Calculations on PtLaCl (R-3m) with r2SCAN+rVV10 yield an energy above the convex hull of 67 meV atom⁻¹, a cohesive energy of 5.76 eV per atom, a density ρ of 7.68 g/cm³ and a spin-orbit-corrected formation energy per atom of -1.842 eV per atom.